Mo(110), with half a layer of O in threefold hollows (2×1), surface Mo atom (bonded to O and 10 Mo, and to C and Ru of the adsorbate; 1.2 Å below the adsorbate-free surface's top heavy atom; one of 2 alike) beside reacted tricarbonyl(2,3-dimethylbutadiene)ruthenium (split into C8H10O2Ru (on Mo and O) and CO (on Mo)), coverage 0.89 per nm² by r²SCAN ΔSCF on r²SCAN+rVV10 geometries (remark: its lab check passed, but had no case like this; other products may be lower) → Mo 3d5/2 core-level binding energy (CLBE, Fermi-level reference, aligned to one measured peak) 227.91 eV, molybdenum 3d5/2 core-electron binding energy shift (ΔCEBE) from the same level in the substrate 0.01 eV, initial-state contribution to the Mo 3d5/2 core-level shift relative to the substrate peak 0.05 eV, relaxation contribution to the Mo 3d5/2 chemical shift with respect to the substrate peak -0.04 eV
pristine ruthenium (0001) substrate, Mo atom (in ClMoO; bonded to O and Cl, and to 2 Ru of the surface) of reacted MoOCl4 (split into ClMoO (on Ru) and 3 × Cl (on Ru)), adsorption density 0.99 nm⁻² by PBEsol ΔSCF on r²SCAN+rVV10 geometries (remark: its lab check passed, but had no case like this; its calibration, in a metal, may not carry over; other products may be lower; less sure for a transition metal in a compound) → Mo 3d5/2 core-level binding energy (CLBE, Fermi-level reference, aligned to one measured peak) 228.51 eV